First-principles data

formula & symmetry & theory & plasma frequency [eV] & rms Fermi velocity [×10⁵ m/s] & resistivity times mean free path [×10⁻¹⁶ Ω m²] & lowest plasma frequency [eV] & highest plasma frequency [eV] & resistivity times mean free path along best axis [×10⁻¹⁶ Ω m²] \\
\hline
K8BaSe6 & I-42m & r2SCAN+rVV10 & 2.28 & 4.42 & 108 & 0.34 & 3.91 & 45.3 \\
In$_2$LaSr & No. 47 & r2SCAN & 3.57 & 5.90 & 24.7 & 2.79 & 4.51 & 15.8 \\
Fe$_8$MgNb$_3$ & No. 160 & r2SCAN & 2.77 & 2.22 & 15.8 & 2.49 & 2.90 & 14.2 \\
MgPd$_7$Sb$_2$ & No. 139 & r2SCAN & 4.82 & 7.45 & 16.9 & 4.64 & 5.17 & 15.1 \\